Calculated properties

HSE06 on r2SCAN geometries run on InGaZnO4 (amorphous, low density, 4.75 g/cm³), Ga atom (neighbours O at 1.83, 1.89 and 1.90 Å; H at 1.55 Å; nearest metal Zn at 3.06 Å; 1.55 Å from the defect) at interstitial H (charge -1; as H on metal; nearest metals Ga at 1.6 Å, In at 2.9 Å, Zn at 2.9 Å, In at 3.1 Å and Zn at 3.1 Å) (remark: such values missed their lab check; a learned potential made the glass; the structure isn't a minimum in HSE06; usually not the lowest form at this charge; includes a lasting rearrangement of the glass) finished: ⁷¹Ga QCC (C_Q) = -26.4 MHz, EFG asymmetry parameter η = 0.37